Calculated properties

HSE06 run on monoclinic IGZO (InGaZnO4) [P2/m], Vac_O–Ga_Zn center, with its cations ordered, on the O site with 3 In + 1 Zn neighbours at a mean 2.12 Å, net spin 1 μB at charge +2 and 0 μB at charge +1, in a metastable form at charge +1 (remark: one charge is never the lowest (negative U); the pair isn't bound at some charges; one vibration describes it poorly; such barriers missed their lab check, and real ones can be far lower) finished: classical electron-capture energy barrier from the crossing of the configuration-coordinate curves, initial charge +2 = 0.00 eV, nonradiative electron capture barrier in the Marcus approximation, charge state +2 before capture = 0.02 eV, classical h⁺ capture barrier (CCD curve crossing, q_initial = +1) = 0.11 eV, Marcus activation energy for hole capture by the defect in charge state +1 = 0.14 eV
r2SCAN run on beta-Si3N4 [P63/m], interstitial Ti, net spin 3 μB at charge +1 and 2 μB at charge 0 (remark: one charge is never the lowest (negative U); the carrier changes its orbital on the way; from an extrapolated curve; such barriers missed their lab check, and real ones can be far lower) finished: classical electron-capture energy barrier from the crossing of the configuration-coordinate curves, initial charge +1 = 0.02 eV
r2SCAN run on 4H-silicon carbide, point defect Rh_Si, on the hexagonal site of Si, net spin 2 μB at charge -1 and 3 μB at charge -2 (remark: such barriers missed their lab check, and real ones can be far lower) finished: classical electron-capture energy barrier from the crossing of the configuration-coordinate curves, initial charge -1 = 0.00 eV, nonradiative electron capture barrier in the Marcus approximation, charge state -1 before capture = 0.00 eV
DD-r2SCAN run on zinc blende SiGe, point defect Ta_Si, an ordered alloy, net spin 1 μB at charge 0 and 2 μB at charge -1 (remark: such barriers missed their lab check, and real ones can be far lower) finished: classical electron-capture energy barrier from the crossing of the configuration-coordinate curves, initial charge 0 = 2.25 eV, nonradiative electron capture barrier in the Marcus approximation, charge state 0 before capture = 2.09 eV, Marcus activation energy for hole capture by the defect in charge state -1 = 2.39 eV
r2SCAN run on beta-gallium oxide [C2/m], point defect Ga_i, net spin 1 μB at charge +2 and 0 μB at charge +1 (remark: one charge is never the lowest (negative U); the host also self-traps holes; such barriers missed their lab check, and real ones can be far lower) finished: classical h⁺ capture barrier (CCD curve crossing, q_initial = +1) = 0.55 eV
HISS run on low quartz (silica), H_i–Mg_Si center, net spin 1 μB at charge +2 and 0 μB at charge +1 (remark: it has rearranged away from the named sites; the same atoms are lower as another defect; such barriers missed their lab check, and real ones can be far lower) finished: classical h⁺ capture barrier (CCD curve crossing, q_initial = +1) = 0.05 eV, Marcus activation energy for hole capture by the defect in charge state +1 = 0.06 eV
HSE06 run on monoclinic HfO2 [P21/c], interstitial H next to interstitial N, net spin 1 μB at charge -1 and 0 μB at charge -2, in a metastable form at charge -2 (remark: one charge is never the lowest (negative U); the same atoms are lower as another defect; the host also self-traps holes; from an extrapolated curve; such barriers missed their lab check, and real ones can be far lower) finished: classical h⁺ capture barrier (CCD curve crossing, q_initial = -2) = 0.41 eV
HSE06 run on germanium (Ge), point defect Pt_Ge, net spin 1 μB at charge +1 and 0 μB at charge 0 (remark: the spin is unsure; from an extrapolated curve; such barriers missed their lab check, and real ones can be far lower) finished: classical electron-capture energy barrier from the crossing of the configuration-coordinate curves, initial charge +1 = 0.66 eV
r2SCAN run on corundum (alumina), point defect Ru_Al, net spin 3 μB at charge +2 and 2 μB at charge +1 (remark: such barriers missed their lab check, and real ones can be far lower) finished: classical h⁺ capture barrier (CCD curve crossing, q_initial = +1) = 0.00 eV, Marcus activation energy for hole capture by the defect in charge state +1 = 0.00 eV
HISS run on baddeleyite (zirconia), point defect W_Zr, net spin 0 μB at charge +2 and 1 μB at charge +1 (remark: such barriers missed their lab check, and real ones can be far lower) finished: classical electron-capture energy barrier from the crossing of the configuration-coordinate curves, initial charge +2 = 0.84 eV, nonradiative electron capture barrier in the Marcus approximation, charge state +2 before capture = 0.87 eV
HISS run on diamond cubic Si [Fd-3m], Zn on Si's site, net spin 1 μB at charge -1 and 0 μB at charge -2 (remark: this level is far from its measurements; from an extrapolated curve; such barriers missed their lab check, and real ones can be far lower) finished: classical h⁺ capture barrier (CCD curve crossing, q_initial = -2) = 0.99 eV
HISS run on gallium nitride (GaN), point defect Vac_N, net spin 0 μB at charge +1 and 1 μB at charge 0 (remark: such barriers missed their lab check, and real ones can be far lower) finished: classical h⁺ capture barrier (CCD curve crossing, q_initial = 0) = 2.50 eV
DD-r2SCAN run on monoclinic HZO (HfZrO4) [Pc], point defect Co_Hf, net spin 5 μB at charge 0 and 4 μB at charge -1 (remark: the same atoms are lower as another defect; a real capture probably passes through an excited state; the host also self-traps holes; from an extrapolated curve; such barriers missed their lab check, and real ones can be far lower) finished: classical h⁺ capture barrier (CCD curve crossing, q_initial = -1) = 0.03 eV
HISS run on aluminum nitride (AlN), point defect Ge_N, net spin 2 μB at charge +1 and 1 μB at charge 0 (remark: the carrier changes its orbital on the way; from an extrapolated curve; such barriers missed their lab check, and real ones can be far lower) finished: classical h⁺ capture barrier (CCD curve crossing, q_initial = 0) = 1.35 eV
r2SCAN run on bixbyite In2O3 [Ia-3], Ni on In's site, on the In site with 6 O neighbours at a mean 2.18 Å, net spin 0 μB at charge +1 and 1 μB at charge 0 (remark: the host also self-traps holes; such barriers missed their lab check, and real ones can be far lower) finished: classical h⁺ capture barrier (CCD curve crossing, q_initial = 0) = 0.00 eV, Marcus activation energy for hole capture by the defect in charge state 0 = 0.00 eV